First-principles data

Mg3Ag6Zn in P21/m
functional: r2SCAN
net magnetic moment μ: 0.00 μB per atom

cubic ordered Ga0.75Al0.25P in P-43m, no. 215
functional: r2SCAN
net magnetic moment μ: 0.00 μB per atom

YAg8Al7Te16 in I-4
functional: HSEsol
net magnetic moment μ: 0.00 μB per atom

Fe3Al8 in C2/c
functional: r2SCAN
net magnetic moment μ: 0.00 μB per atom

orthorhombic La3Pd2Al9 in Imm2, no. 44
functional: r2SCAN
net magnetic moment μ: 0.00 μB per atom

orthorhombic YPt2Ge in Pnma, no. 62
functional: r²SCAN+rVV10
net magnetic moment μ: 0.00 μB per atom

ZrO2 in Pca21
functional: SCAN
net magnetic moment μ: 0.00 μB per atom

BaRh2In5 in Immm
functional: r2SCAN
net magnetic moment μ: 0.00 μB per atom